| Compound | Space group | System | Functional | Remark | Relaxed ΔW_sep per S atom (bulk-to-surface E_seg, negative if embrittling) [eV] | Relative shift of the relaxed separation work from the pure-crystal value [%] |
|---|---|---|---|---|---|---|
| Mo | Im3̄m, no. 229 | brittle cleavage along a (110) sheet of S solutes occupying Mo lattice sites, S coverage 3.56 atoms nm⁻² or 1 per 4 primitive 1×1 cells, no net cell charge, cleavage through a 2.23 Å interlayer gap | RPBE on rescaled r2SCAN geometries | the same calculation in r2SCAN missed its lab check | -2.76 | -29.3 |